amorphous SiO2 with 4.1 OH/nm², tricarbonyl(trimethylenemethane)ruthenium adsorbed on a full inhibitor layer of (3-aminopropyl)triethoxysilane (bound by APTES + H* → SiC7H18NO2* + C2H6O; 1.4 per nm²), 1.45 nm² cell, gas at 10 Pa; transition-state theory on r2SCAN+rVV10 (remark: not checked against measurements; one patch of a glass that a learned potential made; the slab has a lower form; with estimated vibrations); log10 of the equilibrium fractional coverage by the intact molecule at 250 °C, ignoring reactions -8.3
N_O in a-InGaZnO4, at an O site originally bonded to Ga at 1.90 Å, Zn at 2.13 Å, In at 2.18 Å, In at 2.25 Å; r²SCAN (remark: a learned potential made the glass; not checked against measurements, and a related check on crystals missed; the RPA puts such levels lower in energy; one site in one model); (1−/1+) defect level below the bottom of the conduction band 0.74 eV